According to r2SCAN+rVV10, the reaction Si (adatom) + Al (top layer) → Si (top layer) + Al (adatom) (incorporation of an adatom) on bare AlN(11-20) (1.07 nm² slab cell) has a mean Si–host bond length (Si as an adatom) of 2.36 angstrom.

At the r2SCAN+rVV10 level, a neutral Si atom on Ga's site in H-passivated GaN(0001) (2×2) surface with N adatoms (1.05 nm² slab cell) (remark: the polar slab has an unscreened field) shows a mean length of the Si atom's bonds to the host (in the top atomic layer (a covered site)) of 1.75 Å, a mean length of the Si atom's bonds to the host (in the top atomic layer (a site that bears an adatom)) of 1.81 Å, a mean distance from Si in the third atomic layer to its bonded host neighbours of 1.77 angstrom and a mean length of the Si atom's bonds to the host (in the fifth atomic layer) of 1.77 Å.

According to r2SCAN+rVV10, the reaction Si (adatom) + As (top layer) → Si (top layer) + As (adatom) (incorporation of an adatom) on clean Si(001)-2×1, with its top layer of As (2.36 nm² cell) has a mean Si–host bond length (Si as an adatom) of 2.36 angstrom and an average bond length between Si in the topmost layer and the host atoms of 2.38 angstrom.

At the r2SCAN+rVV10 level, a neutral Si atom on Ge's site in clean Ge(001)-2x1 (1.28 nm² slab cell) shows a mean bond length ⟨d(Si–host)⟩ for Si at a site in the 6th atomic layer of 2.41 angstrom and a mean length of the Si atom's bonds to the host (in the ninth atomic layer) of 2.41 Å.